First-principles data

Nb5Si3 (I4/mcm), Au substituting for Nb (11-fold site), 5% Au by r2SCAN => a 6.596 Å, lattice constant c 11.88 Å, average distance from the dopant site to its 11 nearest neighbors 2.910 Å, relative change in volume per atom 0.283 %
YAlN2 (Pna21), Pb substituting for Y, 1 in 8 by PBEsol => cell spin magnetic moment 0.926 Bohr magnetons, largest on-site spin moment 0.188 Bohr magnetons
monoclinic Ru4Bi7Pb (Cm, monoclinic) by HSE06 => DOS near EF (about ±0.4 eV) 0.317 states/eV per atom
Y3Ir2Ga9 (C2/m), In substituting for Ga (8-fold site), 1 in 18 by r2SCAN => DOS near EF (about ±0.4 eV) 0.268 states/eV per atom
Y3AsS2 (P-3m1), (11-20) surface, 5.9 Å film by LDA => theoretical band-gap energy 0.0 eV
trigonal Ta2VO6(11-20) slab (P-31m, trigonal), 10.3 Å film by LDA+U => electron affinity (EA) 4.4 eV
monoclinic MgRh2Zn3 (P21/m, monoclinic) by r2SCAN => cell volume per atom 14 Å³/atom
hexagonal HCoOCl(11-20) slab (P63mc, hexagonal), 8.2 Å film by HISS => electron affinity (EA) 2.8 eV
rhombohedral PtPd3Bi8 (R-3, rhombohedral), Bi_Pd^{×} center, 24-atom cell by r2SCAN => average outward movement of the atoms coordinating the defect site 0.267 Å, largest displacement of a host atom 0.281 Å
LaNb2O6 (C2/m), (110) surface, 7.3 Å film by r2SCAN => electron affinity (EA) 3.2 eV
trigonal Sc3Zn2Ga(11-20) slab (P-3m1, trigonal), 9.3 Å film by HSE12s (remark: doubtful: it includes the strain energy of another functional's geometry) => surface energy σ 1.4 J m⁻²
triclinic La4YSc3O12 (P-1, triclinic) by r2SCAN (remark: doubtful: it includes the strain energy of another functional's geometry) => formation energy from the elements -3.9 eV atom⁻¹
monoclinic Pb2PdCl6(001) slab (P21/c, monoclinic), 8.1 Å film by HSE06 => electron affinity (EA) 4.3 eV
rhombohedral CdHg3Zn3Te7 (R3m, rhombohedral), Va_Hg^{×} center (site 3 of 3), 42-atom cell by LDA => theoretical energy gap between occupied and unoccupied states 0.000 eV
La2Ir4CoAs3 (P-4m2), neutral As-on-Ir antisite (site 1 of 3), 30-atom cell by PBEsol => average outward movement of the atoms coordinating the defect site 0.164 Å, largest displacement of a host atom 0.175 Å
Cs2CdGeTe4 (I-42m), (100) surface, 18.0 Å film by PET-MAD-S 1.6 (machine-learned potential) => surface energy σ 0.2 J m⁻²